We ran HSE06 on S on O's site next to Ta on Hf's site in monoclinic HfO2 in P21/c (charge -1, spin 1, on the O site with 3 Hf at a mean 2.08 Å, about C1 symmetry, nucleus: Hf with 7 O at 2.06 to 2.25 Å, 3.32 Å from the atom with the most spin) (remark: hardly checked against measurements for such a metal; the isotropic part lacks core polarization) and found that its isotropic hyperfine coupling constant of ¹⁷⁷Hf is 5.45 MHz and its dipolar ¹⁷⁷Hf hyperfine coupling constant T (A∥ = a_iso + 2T) is -0.12 MHz.

We ran r²SCAN on HSE06 geometries on the titanium-fluorine pair (Ti_Hf–F_O) in ordered Hf0.5Zr0.5O2 in Pc (polar orthorhombic phase, Hf and Zr in alternate (001) planes, charge -1, spin 1, on the O site with 2 Hf and 1 Zr at a mean 2.11 Å, about C1 symmetry, nucleus: Hf with 7 O at 2.06 to 2.22 Å, 3.38 Å from the atom with the most spin) (remark: hardly checked against measurements for such a metal; the isotropic part lacks core polarization) and found that its isotropic hyperfine coupling constant of ¹⁷⁷Hf is 5.15 MHz and its dipolar ¹⁷⁷Hf hyperfine coupling constant T (A∥ = a_iso + 2T) is -0.19 MHz.